r2SCAN ΔSCF on r2SCAN+rVV10 geometries predicts that a Ga atom (in CH2Ga; bonded to C, and to 3 O of the surface) of the adsorbed product of the step O-GaMe2* → O-Ga(CH2)* + CH4 (earlier: GaMe3 binds at O-H and loses Me as CH4) on OH-terminated β-Ga2O3(010) with 5.8 terminal and 5.8 bridging hydroxyls per nm² (surface concentration Γ = 0.73 nm⁻²) (remark: its lab check passed, but had no case like this; its calibration, in a metal, may not carry over; the product may have lower forms) has a Ga 2p3/2 core-level binding energy (CLBE, from the surface's pre-adsorption vacuum level, aligned to one measured peak) of 1122.85 eV.
HSE06 ΔSCF on r2SCAN+rVV10 geometries predicts that a surface Ga atom (bonded to 3 N, and to C of the adsorbate; 0.1 Å above the adsorbate-free surface's top heavy atom) beside intact adsorbed AlMe3 on bare GaN (10-10) substrate (surface concentration Γ = 1.01 nm⁻²) (remark: its lab check passed, but had no case like this; partly dissociated, with a bond stretched by over 18%; its calibration, in a metal, may not carry over; at best metastable, as a reacted form is lower) has a Ga 2p3/2 core-level binding energy (CLBE, from the surface's pre-adsorption vacuum level, aligned to one measured peak) of 1121.28 eV.